Within HSE, ordered Cd0.5Zn0.5S0.5Se0.5 [P3m1] (-0.8% biaxial strain in the (0001) plane) is found to have a wavenumber of the lowest-lying optical phonon at the Brillouin zone centre (negative if imaginary) of 27.09 cm^-1.

Within GGA-PBEsol, Lu3AuO6 [P-1] is found to have a wavenumber of the lowest-lying optical phonon at the Brillouin zone centre (negative if imaginary) of 83.37 cm^-1, a one-third of the trace of the high-frequency dielectric tensor of 5.338 and a mean long-wavelength refractive index of 2.311.

Al2C [P-3m1] was studied in BEEF-vdW, where its wavenumber of the lowest-lying optical phonon at the Brillouin zone centre (negative if imaginary) equals 283.1 cm^-1.

BaBiO2I [I4mm] was studied in GGA-PBEsol, where its wavenumber of the lowest-lying optical phonon at the Brillouin zone centre (negative if imaginary) equals 54.45 cm^-1, its one-third of the trace of the high-frequency dielectric tensor equals 5.884, its mean long-wavelength refractive index equals 2.426 and its refractive index difference ne − no equals -0.275.